SevenNet-0 (machine-learned potential) predicts that Se substituting for O (5-fold site) in Sr2MgTeO6 (C2/m) (1 in 24) has a ΔE_sub of 4.74 eV. vdW-DF3-opt2 predicts that substitutional vanadium on the molybdenum site in Mo₂CSi (P6̄m2, No. 187) (1/18 substitution) (remark: doubtful: it includes the strain energy of another functional's geometry) has a ΔE_sub of -0.22 eV.